Computed values

compound  space group  system  functional  calculated band gap [eV]  observed
calcite-type strontium carbonate  R3̄c  -  PBE0  7.42  -
ordered InSe₀.₅S₀.₅  P3m1  P3m1 order with 33% unlike pairs  HSE06@PBE  1.14  -
Ta₂Nb₄C₃  Cm  -  PBEsol  0.00  -
Pt₃SSe₄Te  Cm  -  PBE+D3(BJ)  0.00  -
InGa₅N₆  Cm  +3% uniaxial strain along [001]  WC  0.98  -
B2NP  R3m  -1% biaxial strain in the (0001) plane  PBEsol  0.00  -
Mn₅FeSn₂  Amm2  -  rev-vdW-DF2  0.00  -
2H-WSe2  P63/mmc  -1.2% biaxial strain in the (0001) plane  vdW-DF-C09  0.94  unstrained WSe2 (P63/mmc): band gap = 1.2 eV (indirect)